First-principles data

Task: estimate the ωB97M-V/SMD//B3LYP-D4 result for the aqueous oxidation of the Si-H bond of Si(OSiH3)(SiH3)2-H (a cluster model of silicon's native oxide) by H2O2 (explicit solvation by 3 extra waters, 1 molar etchant, oxidation in more than one elementary step) (remark: this method missed its lab check; the change with temperature is unreliable).
Answer: activation free energy at 80 °C (largest rise from the reactants or any earlier minimum) 140.1 kJ/mol and log10 of the per-bond transition state theory rate in s⁻¹ at 80 °C in 1 M etchant -7.9

Task: estimate the r2SCAN result for an In atom (bonded to 5 O; 3.66 Å from the defect) at an O vacancy holding two H (charge 0; as two H on metals; the missing O was bonded to 2 In and 2 Zn; nearest metals In at 2.0 Å, Zn at 2.2 Å, In at 2.3 Å, Zn at 2.5 Å and Zn at 3.5 Å) in low-density non-crystalline InGaZnO$_4$ (mass density 5.53 g/cm³) (remark: not checked against measurements; a learned potential made the glass; with the core hole its sign may differ).
Answer: initial-state In 1s core-level shift (CLS) from the mean In binding energy in the defect-free film 0.49 eV and defect-induced initial-state shift in the In 1s binding energy of the same atom -0.29 eV